First-principles data

Formula  Symmetry  System  Method  net spin moment [Bohr magnetons per atom]
MnS  P63/mmc  at 2 GPa  DFT-LDA  0.98